Compound & Symmetry & System & Theory & Remark & Result \\
\hline
cubic diamond (carbon) & - & Ni$_{C}$, charge +1, spin 1/2, about C2v symmetry, nucleus: C with 4 C at 1.52 to 1.56 Å, 2.47 Å from the atom with the most spin, mean of 4 alike & HSE06 & - & ¹³C Fermi contact term a -10.2 MHz; dipolar ¹³C hyperfine coupling constant T (A∥ = a$_{iso}$ + 2T) 0.74 MHz; net unpaired spin inside the atomic Voronoi polyhedron -0.002 electrons; l = 0 projected spin population in the atom's PAW sphere -0.002 electrons; l = 1 component of the spin population in the atom's PAW sphere -0.005 electrons \\
4H-silicon carbide & P6$_3$mc & Pt$_{Si}$, 4H polytype, charge -2, spin 1, on the hexagonal site of Si, about C3v symmetry, nucleus: C with 4 Si at 1.87 to 1.90 Å, 4.78 Å from the atom with the most spin, mean of 6 alike & r2SCAN on HSE06 geometries & the ground state is unsure; in a test radical the isotropic part was over 25% off the all-electron value & ¹³C Fermi contact term a 11.0 MHz; dipolar ¹³C hyperfine coupling constant T (A∥ = a$_{iso}$ + 2T) 1.53 MHz \\